Computed values

In$_{2}$GeSe in I-42d | r²SCAN with spin-orbit coupling | share of the conduction edge's spins on one axis in r2SCAN 50 % | overall share of the conduction edge's spins on one axis in r2SCAN 50 % | valley splitting of the valence edge in r2SCAN 0.000 meV